DFT results

formula & system & functional & remark & ΔE_ads relative to the clean surface (positive = weaker adsorption) [eV] \\
\hline
MoCp(CO)2(NO) adsorbed on Mo(321) precovered with 10.8 NH per nm² & slab cell with a surface area of 1.67 nm² & r2SCAN+rVV10//rev-vdW-DF2 & the same calculation in rev-vdW-DF2 missed its lab check on clean surfaces; the surface itself rearranges; an adsorbed state may be short-lived; it may split as it lands; it binds differently on the clean surface & 5.03 \\
Al(C2H5)3 adsorbed on Al/Ni-terminated NiAl(110) precovered with 1.2 iPr-dad per nm² & 1.64 nm² cell, iPr-dad: 1,4-diisopropyl-1,4-diazabutadiene & RPBE//rev-vdW-DF2 & the same calculation in rev-vdW-DF2 missed its lab check on clean surfaces; the clean surface's cell may differ in width & 0.98 \\